Computed values

r2SCAN gives Ag2MgGeS4 (space group No. 82) (at the lattice parameters of MgAg2SnS4) a calculated band gap of 1.57 eV.